Q: What does HSE06 give for Cs2RbPF6 in Fm-3m (on the lattice of Cs2RbAsF6) (remark: without LO-TO splitting)?
A: The highest optical phonon frequency at Γ is 463 cm^-1.

Q: What does r2SCAN give for B$_{3}$As$_{2}$Sb in P3m1 (-2.25% biaxial strain parallel to (10-10)) (remark: without LO-TO splitting)?
A: The highest optical phonon frequency at Γ is 739 cm^-1.

Q: What does r2SCAN give for Al$_{2}$B$_{3}$N$_{5}$ in R3m?
A: The average volume per atom is 8 A^3/atom.

Task: estimate the HSE06 result for CaSbN in P2$_{1}$/m.
Answer: average volume per atom 21 A^3/atom

Q: What does HSE03 give for Au3AgZn4 in R-3m (+2.25% shear strain between [0001] and [11-20])?
A: The N(E) within ~0.2 eV of E$_{F}$ is 0.222 states/eV per atom, the energy difference ΔE with respect to the unstrained lattice is 0.606 meV/atom and the shear stress component is 0.587 GPa.

Task: estimate the vdW-DF2 result for BeCu$_{2}$GeTe$_{4}$ in I-42m.
Answer: average volume per atom 29 A^3/atom

Task: estimate the HSE06+D3 result for ScHBrI in P63mc.
Answer: calculated E$_{gap}$ 3.2 eV

Task: estimate the SevenNet-0 (machine-learned potential) result for MoNiAl in P-6m2.
Answer: lowest ω$_{opt}$(Γ) (< 0 if imaginary) 18.03 cm^-1